First-principles data

compound & space group & expt. & method & lattice thermal conductivity along a at 300 K by the Boltzmann equation in r2SCAN [W/(m K)] & lattice thermal conductivity along b at 300 K by the Boltzmann equation in r2SCAN [W/(m K)] & lattice thermal conductivity along c at 300 K by the Boltzmann equation in r2SCAN [W/(m K)] & free path beyond which half of the heat is carried at 300 K by the Boltzmann equation in r2SCAN [nm] & mean lattice thermal conductivity with one isotope of each element at 300 K by the Boltzmann equation in r2SCAN [W/(m K)] & share of the heat-carrying phonons' scattering that is by four-phonon collisions at 300 K by the Boltzmann equation in r2SCAN [%] \\
\hline
Pb$_7$Bi$_4$Se$_{13}$ & C2/m, #12 & - & r2SCAN+rVV10 & 0.63 & 0.94 & 0.37 & 9.4 & 0.65 & 12.1 \\
ZnGeTeO$_6$ & P312, #149 & - & DFT (r2SCAN) & 5.13 & 5.13 & 5.27 & 49.9 & 5.23 & 5.6 \\
4H-silicon carbide & - & thermal conductivity = 471 W/(m K) (4H, single crystal, in the basal plane, 300 K, semi-insulating), thermal conductivity = 345 W/(m K) (4H, single crystal, along c, 300 K, semi-insulating) & DFT (r2SCAN) & 429.51 & 429.51 & 341.58 & 727.4 & 451.33 & 1.1 \\
ordered GeTe$_{0.75}$Se$_{0.25}$ & P6$_3$mc, #186 & - & r2SCAN+rVV10 & 4.62 & 4.62 & 0.82 & 47.3 & 3.40 & 5.9 \\